[optB88-vdW//r²SCAN+rVV10] O-precovered W(110) (θ = 0.5 ML, threefold hollows, 2×1 structure), full inhibitor layer of butanethiol (bound by BuSH → C4H9S* + ½ H2), inhibitor coverage 5.3 nm⁻² (molecules), 1.70 nm² cell (remark: r2SCAN+rVV10 missed its lab check on layers' densities and losses): total reaction energy of the layer divided by its number of molecules = -1.78 eV
[r²SCAN+rVV10] bare Ru(10-10), full inhibitor layer of butanethiol (bound by BuSH → C4H9S* + ½ H2), 0.92 nm² cell, 6.5 molecules per nm² (remark: this method missed its lab check on layers' densities and losses; its electronic state is in doubt): total reaction energy of the layer divided by its number of molecules = -2.24 eV
[rev-vdW-DF2//r²SCAN+rVV10] a-HfO₂ with a surface OH coverage of 6.7 per nm², full inhibitor layer of 1-octanethiol (bound by OctSH + OH* → C8H17S* + H2O), inhibitor coverage 4.2 nm⁻² (molecules), 1.19 nm² cell (remark: r2SCAN+rVV10 missed its lab check on layers' densities and losses; one patch of a glass that a learned potential made; the full layer is unfavourable at 200 °C and 100 Pa): total reaction energy of the layer divided by its number of molecules = -0.18 eV
[rev-vdW-DF2//r²SCAN+rVV10] bare cubic TaN(100), distorted, full inhibitor layer of ethanol (bound by EtOH → C2H5O* + ½ H2), inhibitor coverage 7.8 nm⁻² (molecules), 1.54 nm² cell (remark: r2SCAN+rVV10 missed its lab check on layers' densities and losses; its electronic state is in doubt): total reaction energy of the layer divided by its number of molecules = -1.72 eV